Simulation summary

formula; symmetry; case; method; result; measured
TiZr2N2; C2/m; -; r²SCAN; bulk elastic modulus 203 GPa; -
YFeC; Pnma; double counting: fixed, bands: pbesol, kelvin: 600; PBEsol+DMFT at 600 K with a fixed double counting; share of the density of states projected onto magnetic ions at the poorer gap edge in dynamical mean-field theory (0 if there is no gap or a wide band sets it) 0.00 %; -
Zn4NiMn2Ba2Ge3As2; I4/mmm; -; r²SCAN; atomic volume 20.4 Å^3/atom; -
Co2O5P; C2/c; -; r²SCAN+U; atomic volume 10.8 Å^3/atom; -
SnSrGe3; R-3m; -; r²SCAN+rVV10; magnetic moment per atom 0.00 μ_B/atom; -
TaNb4Fe4As4; I4/m; (100) surface; r²SCAN; γ_surf 1.56 J/m^2; -
PtMn2Ge; P4/mmm; -; r²SCAN; "ρ 10.61 g/cm3; decomposition energy ΔE_d (compound minus competing phases) 29 meV per atom; cohesive energy per atom 4.43 eV per atom; DOS at the Fermi level 0.44 per eV per atom"; -
(201)-oriented Bi2Ba4O9 surface; P2_1/c; -; r²SCAN; E_vac − E_VBM 4.80 eV; -
Pt2CaSi; Cmcm; -; r²SCAN; magnetic moment per atom 0.00 μ_B/atom; -
VSc2Te5; C2/c; -; r²SCAN+rVV10; magnetic moment per atom 0.00 μ_B/atom; -
Ni6MnGe; Fm-3m; -; r²SCAN; atomic volume 11.1 Å^3/atom; -
Pd2BaSi2; C2/c; spin-restricted; r²SCAN; formation enthalpy -0.77 eV per atom; -
Co5TeO8; R-3m; -; r²SCAN+U+rVV10; formation enthalpy -1.29 eV per atom; -
Fe10ZnNa9Se12S8; I-4; -; r²SCAN+rVV10; "ρ 3.63 g/cm3; decomposition energy ΔE_d (compound minus competing phases) 52 meV per atom; cohesive energy per atom 3.72 eV per atom"; -
BiMoO4; Pnna; -; r²SCAN+rVV10; atomic volume 13.3 Å^3/atom; -
Ni2TcB2; Pmmn; -; r²SCAN; "modulus of rigidity (G) 113.9 GPa; Young modulus 303 GPa"; -
NbNF2; P2_1/c; -; r²SCAN+rVV10; atomic volume 11.8 Å^3/atom; -
GaInS3; Cc; -; r²SCAN; magnetic moment per atom 0.00 μ_B/atom; -
Ni2BaSiO6; P-1; -; r²SCAN+U; "ρ 4.83 g/cm3; decomposition energy ΔE_d (compound minus competing phases) 76 meV per atom"; -
romarchite (SnO); -; spin-restricted; r²SCAN; formation enthalpy -1.36 eV per atom; SnO (P4/nmm): formation enthalpy = -280.7 kJ/mol (298 K)
WAlLa2N5; P1; -; r²SCAN; atomic volume 15.4 Å^3/atom; -
InMnYO5; Pbam; -; r²SCAN+U; "ρ 5.90 g/cm3; decomposition energy ΔE_d (compound minus competing phases) 29 meV per atom"; -
Cu3Ti3Sb4; P4/mmm; -; r²SCAN+rVV10; "site magnetic moment (max.) 0.84 Bohr magnetons; magnetic polarization J 0.00 T; magnitude of the spin polarisation P at the Fermi energy 0.00 %; energetic preference for ferromagnetism over the lowest-lying alternative ordering -32 meV per magnetic atom"; -
Re2C; P6_3/mmc; -; r²SCAN; theoretical VBM–CBM gap 0.00 eV; -